Computed values

| crystal | space group | system | functional | V/N [Å³/atom] |
|---|---|---|---|---|
| SnGe2N4 | No. 74 | under biaxial strain of -2% in the (001) plane | PET-OMAD-S (machine-learned potential) | 10.8 |